Calculated properties

At the binary-encounter-Bethe (BEB) theory on G0W0 levels//ωB97X-D3(BJ) level, gaseous Re(OMe) (name: methoxorhenium) (remark: not checked against measurements) shows a total electron-impact ionization cross section at 50 eV of 11.6 Å², a total electron-impact ionization cross section at 70 eV of 12.0 Å², a total electron-impact ionization cross section at 100 eV of 11.5 Å², a total electron-impact ionization cross section at 200 eV of 9.05 Å², a total electron-impact ionization cross section at 500 eV of 5.33 Å² and a total electron-impact ionization cross section at 1000 eV of 3.23 Å².
At the ωB97X-D3(BJ) level, gaseous NbO(OH)(OiPr)2⁻ (doublet, anion of: hydroxodiisopropoxooxoniobium) shows a zero-point energy of 5.745 eV.